Crystal	Space group	Method	Result
Ba6 Fe4 La2 O15	Cc	r²SCAN+U	hole mass (at 2° from a) 8.4 m_e; hole mass (at 2° from the normal to the ab plane) 18 m_e; hole mass (along b) 22 m_e
Ce2 N2 Pu1 Sb2	C2/m	r2SCAN meta-GGA	hole mass (at 6° from c) 1.5 m_e; hole mass (along b) 2.2 m_e; hole mass (at 6° from the normal to the bc plane) 19 m_e
O12 P2 S1 Sn2	Cc	r2SCAN meta-GGA	hole mass (at 20° from a) 3.2 m_e; hole mass (along b) 3.2 m_e; hole mass (at 20° from the normal to the ab plane) 14 m_e
Cr2 Gd1 O8 Y1	I-4m2	r²SCAN+U	hole mass (in the ab plane) 5.8 m_e; hole mass (along c) 3.0 m_e
As2 Hf1 Ir2 Zr1	Pm	r2SCAN meta-GGA	hole mass (along b) 0.43 m_e; hole mass (at 7° from [101]) 0.45 m_e; hole mass (at 17° from [10−1]) 0.48 m_e
Br1 Cl1 N1	P-1	r²SCAN+rVV10	hole mass (at 24° from [10−1]) 0.89 m_e; hole mass (at 7° from [101]) 2.2 m_e; hole mass (at 3° from the normal to the ac plane) 11 m_e
Ba7 Eu1 Ir2 O12	R32	r2SCAN meta-GGA	hole mass (in the ab plane) 16 m_e; hole mass (along c) 15 m_e
K3 Mo2 O8 Rb1	P-3m1	r2SCAN meta-GGA	hole mass (in the ab plane) 6.7 m_e; hole mass (along c) 46 m_e
Ac1 K3 Nb2 O8	P-3m1	r2SCAN meta-GGA	hole mass (in the ab plane) 12 m_e; hole mass (along c) 4.3 m_e
Ba1 Ca1 Fe1 N2	C2/m	r2SCAN meta-GGA	hole mass (at 19° from the normal to the ab plane) 6.3 m_e; hole mass (along b) 7.2 m_e; hole mass (at 19° from a) 7.6 m_e
F6 K1 Li2 Tl1	R3	r2SCAN meta-GGA	hole mass (in the ab plane) 14 m_e; hole mass (along c) 16 m_e
Ba2 O6 Ta1 Tl1	I4/m	r2SCAN meta-GGA	hole mass (in the ab plane) 0.94 m_e; hole mass (along c) 0.86 m_e